Simulation summary

| Compound | Space group | System | Theory | Theoretical HOMO-LUMO gap [eV] | net spin magnetisation per cell [μ_B] | Maximum local spin moment [μ_B] |
|---|---|---|---|---|---|---|
| Cs2InF5 | No. 123 | neutral In vacancy (V_In), supercell size: 32 atoms | DD-r2SCANH | 3.415 | 3 | 0.762 |